Td-niobium iridium tetratelluride, structure optimized with r2SCAN, axes chosen so that c > b > a
functional: r2SCAN + spin-orbit coupling
remark: without dispersion, so weakly bound layers or chains may lie too far apart; its Fermi surface is small, so slight doping could change this greatly
product of bulk resistivity and electron mean free path for current along a, with constant mean free path: 93.6 ×10⁻¹⁶ Ω m²
resistivity–mean free path product for transport along b, constant-λ approximation: 803 ×10⁻¹⁶ Ω m²
(ρ₀λ)_c, constant mean free path: 290 ×10⁻¹⁶ Ω m²
ρλ product (constant mean free path, from the direction-averaged conductivity): 195 ×10⁻¹⁶ Ω m²

Ti silicate Ti-O scission by HF with H₃O⁺ (aqueous, cluster model Ti(OH)₃-OSi(OH)₃), with 3 extra waters treated explicitly, 1 mol L⁻¹ preassembled etchant, metal first coordinates the incoming group
functional: LC-ωPBE-D3(BJ)/SMD//B3LYP-D4
remark: this method missed its lab check; the change with temperature is unreliable; the metal has fewer neighbors than in many solids, so may react far more easily than its film; the metal may hold too few waters; ωB97M-V's barriers on metals are below measured ones; forms with a further bridge, which can be much lower, were left out
decadic logarithm of the Eyring–Polanyi rate per bond in s⁻¹ at 80 °C with the pre-formed etchant complex at 1 mol dm⁻³: 7.5

clean C54-TiSi₂(001), reaction Ru(tmm)(CO)3 → Ru(tmm)(CO)2* + CO* (Ru(tmm)(CO)3 = tricarbonyl(trimethylenemethane)ruthenium) at a full inhibitor layer of acetic acid (bound by AcOH → C2H3O2* + H*; 3.2 per nm²), less one molecule per cell,, lateral cell area: 1.57 nm²
functional: rev-vdW-DF2//r2SCAN+rVV10
remark: not checked against measurements; a spectator ligand has slipped on or left its metal; from a constrained structure, not a true saddle; the slab has a lower form
TS energy relative to separated reactants: 0.02 eV
shift of the transition-state energy by the inhibitor, inhibited less uninhibited surface, each at its best site: 2.28 eV

amorphous SiO₂ with 4.1×10¹⁴ OH/cm², reaction [C4H9O3P]H* + MoO2Cl2 → [C4H9O3P]MoO2Cl* + HCl at a full inhibitor layer of butylphosphonic acid (bound by BuPO3H2 + OH* → PC4H10O3* + H2O; 3.4 per nm²), less one molecule per cell,, 1.45 nm² periodic slab, gas held at 10 Pa
functional: transition-state theory on HSE06-D3(BJ)//r2SCAN+rVV10
remark: not checked against measurements; one patch of a glass that a learned potential made; the slab has a lower form; with estimated vibrations
log10 of the reactive uptake coefficient at 400 °C: -0.2

one Mo adatom on 0.25 ML Cl/Rh(111)
functional: PBEsol
remark: not checked against measurements; the adatom is metastable, as it's lower once it enters or rearranges the surface; it may sink or react before it hops; it has partly or wholly broken a bond of the surface; the added element's arrangement is assumed
adatom migration barrier for hopping in the most favorable direction: 0.646 eV

bulk rock salt (Fm-3m) AlN
functional: r2SCAN+rVV10
remark: not checked against measurements
volume per cation: 16.36 Å³
total energy with respect to the bulk wurtzite structure (space group P63mc): 289.1 meV per cation

interstitial H in amorphous Ga-Zn oxide (Ga:Zn = 1:2), 156-atom sample no. 4, Fermi level at the conduction band minimum, against ½H2
functional: r2SCAN
remark: a learned potential made the glass; the activation energy is too high, to judge by measurements
ΔE_f(min) + ΔE_m(long-range) for charge state +1: 0.40 eV

a single Au adatom on monolayer WS2, unreacted with the surface
functional: PBEsol
remark: the same calculation in r2SCAN+rVV10 missed its lab check
adatom binding energy E_b, free-atom reference (positive = bound): 0.91 eV

the third transition state in the aqueous cleavage of the Si-Si bond of Si(OSiH3)(SiH3)2-SiH3 (a cluster model of silicon under its native oxide) by OH⁻, 3 further explicit waters, etchant at 1 mol/L, associative path; at this point: H transfer
functional: ωB97M-V/SMD//B3LYP-D4
intrinsic atomic orbital partial charge on the central silicon atom: 1.03 e
intrinsic atomic orbital (IAO) charge of the departing silicon: -0.10 e

gas-phase electron-impact dissociative ionization HfBr₃ + e⁻ → Br⁺ + HfBr₂ + 2e⁻
functional: B2GP-PLYP-D3(BJ)//ωB97X-D3(BJ)
remark: not checked against measurements
thermodynamic threshold (T = 0 K): 16.23 eV

the aqueous equilibrium [Sn(OH)6]²⁻ + C3H4O4 ⇌ [Sn(C3H2O4)(OH)4]²⁻ + 2 H2O, ligand, in any protonation state: malonate
functional: ωB97M-V/SMD//B3LYP-D4 with 12 explicit outer waters plus a DLPNO-CCSD(T) correction found without them
remark: not checked against measurements, and ωB97M-V/SMD's mean absolute error on binding constants is 1.8 log units
log_10 K (25 °C): 10.9

gas-phase reaction In(OEt)3 + NH3 → In(NH2)(OEt)2 + EtOH
functional: transition-state theory on ωB97M-V//PBE0-D3(BJ)
remark: not checked against measurements; the saddle lies below the separated products; the reactants first form a complex; the barrier from the reactants' complex may be much higher
log10(k_obs/s⁻¹) under pseudo-first-order conditions, 100 Pa co-reactant, 200 °C: 6.1
log10(k_obs/s⁻¹) under pseudo-first-order conditions, 100 Pa co-reactant, 300 °C: 5.4
log10(k_obs/s⁻¹) under pseudo-first-order conditions, 100 Pa co-reactant, 400 °C: 4.9

the gas-phase dissociation Sb(NH2)2 → Sb(NH2) + NH2
functional: PBE0-D3(BJ)//ωB97X-D3(BJ)
remark: not checked against measurements; a ground state's spin is unsure
bond cleavage energy at 0 K: 2.55 eV

pair of neutral O and Bi atoms in vacuum, energy: CM frame, scattering: classical, potential: repulsive part, state: lowest found
functional: scalar-relativistic ωB97M-V
remark: not checked against measurements
transport cross-section σ_tr at E = 100 eV: 3.42 Å²
transport cross-section σ_tr at E = 300 eV: 2.07 Å²
transport cross-section σ_tr at E = 1000 eV: 1.05 Å²
transport cross-section σ_tr at E = 3000 eV: 0.503 Å²

Yb-doped polar orthorhombic ZrO₂ (Pca2₁) with Yb on 6.25% of cation sites and charge-compensating vacancies on 1.56% of O sites, zero stress, single Zr₃₀Yb₂O₆₃ SQS cell, homogeneous polarization switching with polar and spacer layers interchanged
functional: PBEsol
remark: not checked against measurements
polarisation switching barrier: 33.3 meV per formula unit
energy of the polarization-reversed state with respect to the starting state, for a fixed dopant arrangement: 14.8 meV per formula unit
½ΔP on switching, c-axis component: 48.8 μC cm⁻²

interstitial H near the interface of SiO2 on the polar faces of 4H-SiC, 2.0 Å into the amorphous SiO2 from interface 2, the C face, (000-1), of 4H-SiC against SiO2, bonded to 1 O at charge +1, bonded to 1 C at charge -1
functional: HSE06
remark: one site in one model; a metastable level; the H stays a proton, with its electrons on the stack's own atoms; this method missed its lab check
+1/0 CTL referenced to the 4H-SiC VBM: 1.46 eV
depth of the +1/0 charge transition level below the conduction band edge of 4H-SiC: 1.68 eV
defect level (+1/0) above E_V of a-SiO₂: 3.73 eV
thermodynamic transition level (+1/0), energy below the conduction band minimum of amorphous SiO₂: 3.74 eV

zinc-blende-type AlN alloyed with Er at a cation fraction of 25%, 0 GPa, Al₃₆Er₁₂N₄₈ quasirandom supercell, single configuration
functional: HSE06 on r2SCAN+rVV10 geometries
remark: this method missed its lab check; 4f levels left out
calculated band gap (counting any defect levels): 4.0 eV

MFM capacitor at V = 0 (film: Pca21 Hf₀.₅Zr₀.₅O₂ (111), both electrodes: Ru (0001)), 6 cation monolayers, chemically ordered, hcp Ru epitaxially strained to the film, sharp interfaces, monodomain, P referenced to Fm-3m fluorite, 1/2 ML O added at the top interface (1 ML = one per outermost cation), P pointing down
functional: LDA on r2SCAN+rVV10 geometries
remark: not checked against measurements; includes any change in the interface's reconstruction
uncorrected change in energy on oxygen uptake by the stoichiometric interface, with O₂ at 0 K as reference: -2.71 eV per O added

wurtzite GaN alloyed with B at 4.17% of the cation sites, (0001) film, biaxial strain ε = +2%, one Ga₄₆B₂N₄₈ quasirandom cell, lowest-lying unconstrained +P to −P path found, 48 f.u.
functional: PBEsol
remark: not checked against measurements
polarisation switching barrier: 98.9 meV per formula unit

S at the (10-11)[1-210] symmetric tilt grain boundary in hcp Ru, one solute atom per 0.66 nm²
functional: RPBE
remark: the same calculation in r2SCAN missed its lab check
solute segregation energy to the lowest-energy site from a substitutional site in bulk Ru (negative if bound): -0.96 eV

reaction Ni(tmeda)Cl* → Ni(tmeda)* + Cl* on Si-terminated NiSi2(111), tmeda: tetramethylethylenediamine
functional: optB88-vdW//rev-vdW-DF2
remark: this method puts whole depositions too far uphill
energy of reaction with all species adsorbed separately: -0.39 eV

reaction CH3OH* → CH3* + OH* on Ir(111) precovered with 1.9 (EtCp) per nm², simulation cell of 1.61 nm² in the surface plane
functional: optB88-vdW//rev-vdW-DF2
remark: not checked against measurements
energy of reaction with all species adsorbed separately: -0.13 eV

gas-phase dissociation FeCp2⁺ → FeCp + Cp⁺
functional: ωB97M-V//ωB97X-D3(BJ)
remark: not checked against measurements; a ground state's spin is unsure
energy of dissociation at 0 K: 6.13 eV

the gas-phase reaction Ta(NEt)(OiPr)3 → Ta(NEt)H(OiPr)2 + Me2CO
functional: PBE0-D3(BJ)
remark: not checked against measurements
ΔH_rxn at 298 K: 200.9 kJ/mol
reaction entropy at a temperature of 298 K and a pressure of 1 bar: 195 J/(mol K)

a-In-Ga-O (In:Ga = 1:5) containing an H_i defect, 180-atom supercell, sample 5, E_F at the CBM, referenced to ½H₂
functional: HSE06 (relaxed in HSE06)
remark: a learned potential made the glass; the activation energy is too high, to judge by measurements
ΔE_f(min) + ΔE_m(long-range) for charge state +1: 0.90 eV

MoOCl₄ adsorbed on the clean NiSi(010) surface, indexed in the Pnma setting with b shortest, coverage 0.89 × 10¹⁴ cm⁻², molecular state
functional: r2SCAN+rVV10
remark: the thin slab distorts; the surface is metastable, as it has a lower form; at best metastable, as a reacted form is lower in r2SCAN+rVV10
surface deformation energy: 0.43 eV
adsorbate deformation energy: 3.16 eV
interaction energy (E_int) of the distorted fragments, adsorbate and surface: -7.92 eV
ΔE_c,nl on adsorption (nonlocal dispersion term): -0.66 eV
ΔE_ZPE on adsorption: 0.02 eV
top harmonic vibrational wavenumber of the adsorbate: 759 1/cm

monoclinic hafnia (space group #14), B interstitial, M_tot = 0 μ_B at q = +1, M_tot = 1 μ_B at q = 0
functional: HSE06
remark: one charge is never the lowest (negative U); from an extrapolated curve; such values missed their lab check
relaxation energy in charge state 0, from the equilibrium geometry of charge state +1: 0.95 eV
Huang–Rhys factor in charge state 0, starting from the geometry of charge state +1: 22

amorphous In-Ga-Zn oxide (In:Ga:Zn = 1:2:1), O atom (bonded to 2 Ga and 1 Zn; 2.24 Å from the defect) at interstitial H (charge +1; as a hydroxyl; nearest metals Ga at 2.4 Å, Ga at 2.4 Å, Zn at 2.4 Å, Ga at 2.7 Å and Zn at 2.8 Å)
functional: r2SCAN
remark: not checked against measurements; a learned potential made the glass; without the cell's charged background, about 0.2 eV higher per unit of positive charge; with the core hole its sign may differ
initial-state oxygen 1s core-electron binding energy minus its mean value in the film without defects: 0.27 eV
O 1s binding energy shift in the initial-state approximation, relative to the same atom without the defect: 0.18 eV

O on N's site in a stack of amorphous HfO2 between TaN(001) electrodes, 4.5 Å inside the electrode from interface 1, at a site bonded to 6 Ta, 8.0×10¹³ per cm²
functional: r2SCAN
remark: one site in one model; only its sign was checked against measurements
ΔSBH for electrons (positive = increase in effective work function): 0.02 eV

solid Ga(C3H9Sb)Cl3 (C3H9Sb has SMILES [CH3][Sb]([CH3])[CH3]), molecular crystal, SG Pnma, 4 f.u./primitive cell
functional: rev-vdW-DF2
remark: this method missed its lab check on differences between like compounds; probably too high, as the crystal has no thermal expansion or disorder; a very soft mode may overstate the entropy and pressure
entropy change on sublimation at 298 K and 1 bar: 228 J/(mol K)

interstitial Cu in amorphous Zr₂Al₂O₇, q = +2, ensemble mean over amorphous models, lowest-energy site in each
functional: r2SCAN
remark: a learned potential made the glass
Bader partial charge of copper: 1.15 e
net magnetic moment (spin): 1 μ_B

Al (space group Fm-3m), free-standing 2.99 nm thick (100) film, 15 atomic layers
functional: RPBE on rescaled r2SCAN geometries
remark: this method missed its lab check on elements' work functions
work function: 4.19 eV